When MgGePAs (I212121) (on the lattice of MgSnPAs) is calculated with DFT (r2SCAN) (remark: doubtful), the εs is 13.1. We ran DFT (r2SCAN) on La4Ti3O12 (#148) (+2.4% biaxial strain in the (11-20) plane) and found that its εs is 92.9. We ran DFT-PBEsol on PbBiVO5 (#2) (at 7.5 GPa) and found that its εs is 29.9. We ran DFT-PBEsol on BeCdZn2S4 (#160) (+3% biaxial strain in the (0001) plane, other dimensions held) and found that its εs is 10.1. When ZnSnF6 (#148) is calculated with DFT (r2SCAN), the εs is 5.9. When AlGaSSe2 (#9) is calculated with DFT (r2SCAN), the εs is 7.1. When PdPbF6 (#148) (+2% biaxial strain in the (0001) plane) is calculated with DFT (r2SCAN), the εs is 10.0. When SrNiSO6 (P312) is calculated with DFT (LDA) (remark: doubtful), the εs is 11.2. When Rb2CaCd2Te4 (#12) (on the lattice of Cs2CaCd2Te4) is calculated with DFT-PBEsol, the εs is 12.7. When Rb2PdF6 (#164) (on the lattice of K2PdF6) is calculated with DFT (r2SCAN), the εs is 4.7. We ran DFT (r2SCAN) on NaYOsH6 (#216) (at 12 GPa) and found that its εs is 9.6. When Cs2PbBr4 (C2/m) is calculated with DFT-PBEsol, the εs is 11.7. We ran r²SCAN+D3(BJ) on LuTiSbO6 (#149) and found that its εs is 19.8. We ran DFT-PBEsol on SrCaPCl (#156) and found that its εs is 9.2. When LaAlSeS (#6) is calculated with DFT-PBEsol (remark: doubtful), the εs is 32.8. We ran DFT (LDA) on PNSe (#24) and found that its εs is 10.2.